{"compound": "monoclinic V₂CaO₆", "space_group": "C2/m, #12", "system": "neutral native Ca interstitial, 27-atom simulation cell", "method": "DFT (PBE)", "displacement d_max of the most displaced host atom [Å]": 0.433}
{"compound": "In3AlN4", "space_group": "Pm", "system": "neutral N vacancy (site 3 of 4), 32-atom cell", "method": "DFT (PBE)", "displacement d_max of the most displaced host atom [Å]": 0.343}
{"compound": "tetragonal ordered Hf₀.₅Zr₀.₅GeO₄", "space_group": "I4̄, #82", "system": "neutral Li interstitial, 24-atom simulation cell", "method": "DFT (PBE)", "displacement d_max of the most displaced host atom [Å]": 0.183}
{"compound": "C15b Laves phase SnCu₄Mg", "system": "neutral N interstitial, 24-atom simulation cell", "method": "DFT (PBEsol)", "displacement d_max of the most displaced host atom [Å]": 0.402}
{"compound": "Nb", "system": "neutral N interstitial, 32-atom simulation cell", "method": "DFT (PBEsol)", "displacement d_max of the most displaced host atom [Å]": 0.395}
{"compound": "monoclinic ordered SnS₁.₂₅Se₀.₇₅", "space_group": "Cm, #8", "system": "neutral native Sn interstitial, 24-atom simulation cell", "method": "DFT (PBEsol)", "displacement d_max of the most displaced host atom [Å]": 0.319}
{"compound": "rhombohedral PdRuSi₄", "space_group": "R3̄m, #166", "system": "neutral native Pd interstitial, 24-atom simulation cell", "method": "DFT (PBE)", "displacement d_max of the most displaced host atom [Å]": 2.324}
{"compound": "CaCd2Sb2", "space_group": "P-3m1", "system": "neutral H interstitial, 30-atom cell", "method": "DFT (PBEsol)", "displacement d_max of the most displaced host atom [Å]": 0.415}
{"compound": "tetragonal NbScSi₄", "space_group": "I4/mmm, #139", "system": "neutral C interstitial, 24-atom simulation cell", "method": "DFT (PBEsol)", "displacement d_max of the most displaced host atom [Å]": 0.585}
{"compound": "Al", "system": "neutral H interstitial, 27-atom simulation cell", "method": "DFT (PBE)", "displacement d_max of the most displaced host atom [Å]": 0.105}
{"compound": "Mo4S3Te5", "space_group": "P3m1", "system": "neutral H interstitial, 36-atom cell", "method": "rev-vdW-DF2", "displacement d_max of the most displaced host atom [Å]": 0.078}
{"compound": "Cd2HgS2Se", "space_group": "P3m1", "system": "neutral F interstitial, 24-atom cell", "method": "DFT (PBE)", "displacement d_max of the most displaced host atom [Å]": 0.286}
{"compound": "rooseveltite (BiAsO₄)", "system": "neutral H interstitial, 24-atom simulation cell", "method": "DFT (r2SCAN)", "displacement d_max of the most displaced host atom [Å]": 0.540}
{"compound": "trigonal Se", "space_group": "P3₂21, #154", "system": "neutral H interstitial, 27-atom simulation cell", "method": "DFT (PBEsol)", "displacement d_max of the most displaced host atom [Å]": 0.474}
{"compound": "δ′-NbN", "system": "neutral H interstitial, 36-atom simulation cell", "method": "DFT (PBE)", "displacement d_max of the most displaced host atom [Å]": 0.056}
{"compound": "C15 Cu₂Mg", "system": "neutral O interstitial, 24-atom simulation cell", "method": "DFT (r2SCAN)", "displacement d_max of the most displaced host atom [Å]": 0.207}